Simulation summary

## Cu [Fm-3m], Mn-Ru pair (Mn on Cu's site and Ru on Cu's site), 108-site supercell, 3.57 Å apart, on lattice sites 3.57 Å apart, sharing 4 host neighbours
DFT-r2SCAN results
relaxation volume difference ΔΩ_rel (pair minus sum of isolated defects): 0.0 Å3
largest shift in position of any host atom: 0.05 angstrom
QTAIM atomic charge q(Mn): 0.74 e
shortest Mn-Cu interatomic distance: 2.56 angstrom
offset Δr(Mn) from the lattice site: 0.00 angstrom
QTAIM atomic charge q(Ru): -0.26 e

## Mo [Im-3m], W-O pair (W on Mo's site and interstitial O), 108-site supercell, 3.79 Å apart, sharing 1 host neighbour, O beside 4 Mo
DFT-r2SCAN results
relaxation volume difference ΔΩ_rel (pair minus sum of isolated defects): 0.2 Å3
largest shift in position of any host atom: 0.35 angstrom
QTAIM atomic charge q(W): -0.16 e
shortest W-Mo interatomic distance: 2.62 angstrom
offset Δr(W) from the lattice site: 0.04 angstrom
QTAIM atomic charge q(O): -1.26 e

## Ru [P63/mmc], Mn-C pair (Mn on Ru's site and interstitial C), 96-site supercell, 4.50 Å apart, sharing 1 host neighbour, C beside 6 Ru
DFT-r2SCAN results
relaxation volume difference ΔΩ_rel (pair minus sum of isolated defects): -0.2 Å3
largest shift in position of any host atom: 0.12 angstrom
QTAIM atomic charge q(Mn): 0.68 e
shortest Mn-Ru interatomic distance: 2.58 angstrom
offset Δr(Mn) from the lattice site: 0.05 angstrom
QTAIM atomic charge q(C): -0.84 e